DFT results

Crystal & Case & Functional & Remark & O 1s core-level binding energy shift relative to the O average in the defect-free film [eV] \\
\hline
non-crystalline InGaZnO$_4$ formed by cooling at 3 kelvin per picosecond & O atom (neighbours Ga at 1.85 Å (which has 4 O), Ga at 1.88 Å (5 O), Zn at 1.94 Å (4 O)), defect-free, quenched sample 1 & LAK ΔSCF on r2SCAN geometries & not checked against measurements; a learned potential made the glass & 0.56 \\